[RPBE] HfO2 (Pca21, no. 29), polar orthorhombic structure, axes b < c < a, in tension along [010], other stresses relaxed: tensile stress (true) at 12.5% extension = 34.2 GPa, tensile stress (true) at 13.1% extension = 34.0 GPa, tensile stress (true) at 13.8% extension = 33.1 GPa, tensile stress (true) at 15% extension = 29.6 GPa
[PBEsol] Ru (Fm-3m), under a constant hydrostatic pressure of 4 GPa, in tension along [111], other stresses relaxed, stress and strain counted from the hydrostatic state: tensile stress (true) at 1% extension = 6.40 GPa, tensile stress (true) at 2.5% extension = 15.3 GPa
[r2SCAN] TiO2 (P42/mnm, no. 136), rutile-type structure, in tension along [110], other stresses relaxed (remark: past the first instability in r2SCAN): tensile stress (true) at 13.8% extension = 30.0 GPa, tensile stress (true) at 15% extension = 30.0 GPa, tensile stress (true) at 17.5% extension = 29.8 GPa, tensile stress (true) at 20% extension = 28.7 GPa
[r2SCAN] GaSb (F-43m), in uniaxial strain normal to (100), lateral lattice held: tensile stress (true) at 18% extension = 11.2 GPa, tensile stress (true) at 21% extension = 12.2 GPa, tensile stress (true) at 24% extension = 12.9 GPa, tensile stress (true) at 27% extension = 13.4 GPa, tensile stress (true) at 30% extension = 13.7 GPa, tensile stress (true) at 33% extension = 13.8 GPa
[PBEsol] W (Im-3m, no. 229), ordered substitutional alloy with Y occupying 1/16 of the W sites, neutral W15Y cell of symmetry Pm-3m, in tension along [100], other stresses relaxed: tensile stress (true) at 1% extension = 3.67 GPa, tensile stress (true) at 2.5% extension = 8.82 GPa, tensile stress (true) at 5% extension = 16.2 GPa, tensile stress (true) at 7.5% extension = 21.5 GPa, tensile stress (true) at 10% extension = 24.9 GPa, tensile stress (true) at 12.5% extension = 26.4 GPa
[RPBE] CdSe (P63mc), wurtzite structure, in tension along [10-10], other stresses relaxed: tensile stress (true) at 1% extension = 0.40 GPa, tensile stress (true) at 2.5% extension = 1.02 GPa, tensile stress (true) at 5% extension = 2.05 GPa, tensile stress (true) at 7.5% extension = 3.03 GPa, tensile stress (true) at 10% extension = 3.90 GPa, tensile stress (true) at 12.5% extension = 4.59 GPa
[PBEsol] TaAl3 (I4/mmm, no. 139), D022 structure, under a constant hydrostatic tension of 2 GPa, in tension along [100], other stresses relaxed, stress and strain counted from the hydrostatic state: tensile stress (true) at 13.3% extension = 19.8 GPa
[PBEsol] CoAl (Pm-3m), under a constant hydrostatic pressure of 4 GPa, in tension along [111], other stresses relaxed, stress and strain counted from the hydrostatic state: tensile stress (true) at 1% extension = 3.70 GPa, tensile stress (true) at 2.5% extension = 8.62 GPa, tensile stress (true) at 5% extension = 15.4 GPa, tensile stress (true) at 7.5% extension = 20.6 GPa, tensile stress (true) at 10% extension = 24.6 GPa, tensile stress (true) at 12.5% extension = 27.6 GPa
[r2SCAN] Mo (Im-3m, no. 229), ordered substitutional alloy with Ir occupying 1/16 of the Mo sites, neutral Mo15Ir cell of symmetry Pm-3m, in tension along [100], other stresses relaxed: tensile stress (true) at 1% extension = 3.52 GPa, tensile stress (true) at 2.5% extension = 8.48 GPa, tensile stress (true) at 5% extension = 15.7 GPa, tensile stress (true) at 7.5% extension = 21.1 GPa, tensile stress (true) at 10% extension = 24.5 GPa, tensile stress (true) at 11.2% extension = 25.3 GPa
[r2SCAN] MoSi2 (P6222, no. 180), C40 structure, in tension along [10-10], other stresses relaxed (remark: treated as a metal, though r2SCAN gives it a small gap): tensile stress (true) at 13.9% extension = 25.7 GPa, tensile stress (true) at 15% extension = 25.5 GPa, tensile stress (true) at 16.2% extension = 25.0 GPa, tensile stress (true) at 17.5% extension = 23.4 GPa
[PBEsol] CuAl2 (I4/mcm, no. 140), C16 structure, in tension along [100], other stresses relaxed: tensile stress (true) at 1% extension = 1.64 GPa, tensile stress (true) at 2.5% extension = 3.97 GPa, tensile stress (true) at 5% extension = 7.28 GPa, tensile stress (true) at 7.5% extension = 10.6 GPa, tensile stress (true) at 10% extension = 11.6 GPa, tensile stress (true) at 11.2% extension = 11.9 GPa
[RPBE] BAs (F-43m, no. 216), under a constant hydrostatic pressure of 4 GPa, in tension along [111], other stresses relaxed, stress and strain counted from the hydrostatic state: tensile stress (true) at 1% extension = 3.25 GPa, tensile stress (true) at 2.5% extension = 7.84 GPa, tensile stress (true) at 5% extension = 14.7 GPa, tensile stress (true) at 7.5% extension = 20.4 GPa, tensile stress (true) at 10% extension = 24.8 GPa, tensile stress (true) at 12.5% extension = 27.9 GPa
[PBEsol] VAl3 (I4/mmm, no. 139), D022 structure, in tension along [100], other stresses relaxed: tensile stress (true) at 1% extension = 1.91 GPa, tensile stress (true) at 2.5% extension = 4.73 GPa, tensile stress (true) at 5% extension = 9.23 GPa, tensile stress (true) at 7.5% extension = 13.3 GPa, tensile stress (true) at 10% extension = 16.5 GPa, tensile stress (true) at 12.5% extension = 18.3 GPa
[r2SCAN] InP (P63mc, no. 186), wurtzite structure, in tension along [10-10], other stresses relaxed: tensile stress (true) at 15% extension = 11.5 GPa, tensile stress (true) at 17.5% extension = 12.2 GPa, tensile stress (true) at 18.4% extension = 12.3 GPa, tensile stress (true) at 20% extension = 12.1 GPa, tensile stress (true) at 22.5% extension = 10.4 GPa
[PBEsol] V2AlC (P63/mmc, no. 194), MAX-phase structure, in tension along [0001], other stresses relaxed: tensile stress (true) at 15% extension = 31.1 GPa, tensile stress (true) at 17.5% extension = 32.8 GPa, tensile stress (true) at 20% extension = 33.5 GPa, tensile stress (true) at 22.5% extension = 33.1 GPa, tensile stress (true) at 25% extension = 31.9 GPa
[PBEsol] RuSi (Pm-3m, no. 221), under a constant hydrostatic pressure of 8 GPa, in tension along [100], other stresses relaxed, stress and strain counted from the hydrostatic state (remark: past the first instability in r2SCAN): tensile stress (true) at 10% extension = 29.9 GPa, tensile stress (true) at 12.5% extension = 29.0 GPa
[RPBE] CdTe (F-43m, no. 216), in tension along [210], other stresses relaxed: tensile stress (true) at 30% extension = 4.86 GPa, tensile stress (true) at 32.5% extension = 4.77 GPa
[RPBE] LiF (Fm-3m, no. 225), in tension along [100], other stresses relaxed (remark: past the first instability in r2SCAN): tensile stress (true) at 10% extension = 3.17 GPa, tensile stress (true) at 10.6% extension = 3.23 GPa, tensile stress (true) at 11.2% extension = 3.27 GPa, tensile stress (true) at 11.9% extension = 3.31 GPa, tensile stress (true) at 12.5% extension = 3.35 GPa, tensile stress (true) at 13.8% extension = 3.38 GPa
[PBEsol] BaF2 (Fm-3m, no. 225), fluorite-type structure, in tension along [111], other stresses relaxed: tensile stress (true) at 1% extension = 0.68 GPa, tensile stress (true) at 2.5% extension = 1.66 GPa, tensile stress (true) at 5% extension = 3.13 GPa, tensile stress (true) at 7.5% extension = 4.29 GPa, tensile stress (true) at 10% extension = 5.12 GPa, tensile stress (true) at 12.5% extension = 5.55 GPa
[r2SCAN] MgF2 (P42/mnm, no. 136), rutile-type structure, in tension along [100], other stresses relaxed: tensile stress (true) at 30% extension = 16.6 GPa, tensile stress (true) at 32.5% extension = 15.9 GPa
[PBEsol] NbAl3 (I4/mmm, no. 139), D022 structure, under a constant hydrostatic tension of 2 GPa, in tension along [001], other stresses relaxed, stress and strain counted from the hydrostatic state: tensile stress (true) at 15% extension = 25.8 GPa
[PBEsol] ZrB2 (P6/mmm), AlB2-type structure, in tension along [10-10], other stresses relaxed: tensile stress (true) at 12.5% extension = 33.9 GPa, tensile stress (true) at 15% extension = 33.0 GPa
[PBEsol] InAs (F-43m, no. 216), under a constant hydrostatic tension of 2 GPa, in tension along [100], other stresses relaxed, stress and strain counted from the hydrostatic state: tensile stress (true) at 30% extension = 12.3 GPa, tensile stress (true) at 32.5% extension = 12.3 GPa, tensile stress (true) at 35% extension = 12.0 GPa
[RPBE] NaCl (Fm-3m, no. 225), in tension along [100], other stresses relaxed (remark: past the first instability in r2SCAN): tensile stress (true) at 10.6% extension = 1.55 GPa, tensile stress (true) at 11.2% extension = 1.58 GPa, tensile stress (true) at 11.9% extension = 1.59 GPa, tensile stress (true) at 12.5% extension = 1.60 GPa, tensile stress (true) at 13.1% extension = 1.61 GPa, tensile stress (true) at 13.8% extension = 1.62 GPa
[RPBE] RuO2 (P42/mnm, no. 136), rutile-type structure, in tension along [100], other stresses relaxed (remark: past the first instability in r2SCAN): tensile stress (true) at 17.5% extension = 28.8 GPa, tensile stress (true) at 20% extension = 32.4 GPa, tensile stress (true) at 22.5% extension = 35.0 GPa, tensile stress (true) at 25% extension = 35.7 GPa, tensile stress (true) at 27.5% extension = 34.8 GPa